Computed values

According to r2SCAN+rVV10, a surface Ru atom (bonded to 9 Ru, and to C of the adsorbate; level with the adsorbate-free surface's top heavy atom; one of 3 alike) beside reacted SiMe3(OEt) (split into C4H11OSi (on Ru) and CH3 (on Ru)) on pristine ruthenium (0001) substrate (0.99 nm⁻² coverage) (remark: other products may be lower) has a shortest Ru-Ru bond distance of 2.60 Å, an upper end of the Ru–Ru bond-length range of 2.73 Å and a d(Ru–C_ads) of 2.28 Å.